Within r2SCAN, B2 Ca1 Ir1 Ru1 in I-4m2 (remark: metallic, and in good metals electrons carry most of the heat) is found to have a Pugh ratio (K/G) of 1.73, a longitudinal sound velocity of 4.92 km s⁻¹, a shear sound velocity of 2.81 km s⁻¹, an average speed of sound of 3.12 km s⁻¹, a T_Debye of 374 K and a κ_L,min of 0.95 W/(m·K).

Cu1 Mg2 Zn2 in Cmc21 was studied in r2SCAN (remark: metallic, and in good metals electrons carry most of the heat), where its Pugh ratio (K/G) equals 1.56, its longitudinal sound velocity equals 5.05 km s⁻¹, its shear sound velocity equals 2.97 km s⁻¹, its average speed of sound equals 3.29 km s⁻¹, its T_Debye equals 387 K and its κ_L,min equals 0.95 W/(m·K).

Within r2SCAN, La5 Mg24 in I-43m (remark: metallic, and in good metals electrons carry most of the heat) is found to have a Pugh ratio (K/G) of 2.26, a longitudinal sound velocity of 4.46 km s⁻¹, a shear sound velocity of 2.35 km s⁻¹, an average speed of sound of 2.63 km s⁻¹, a T_Debye of 264 K and a κ_L,min of 0.58 W/(m·K).

Within r2SCAN, Ca1 Cu7 Ni5 in Imm2 (remark: metallic, and in good metals electrons carry most of the heat) is found to have a Pugh ratio (K/G) of 2.37, a longitudinal sound velocity of 5.31 km s⁻¹, a shear sound velocity of 2.76 km s⁻¹, an average speed of sound of 3.09 km s⁻¹, a T_Debye of 397 K and a κ_L,min of 1.1 W/(m·K).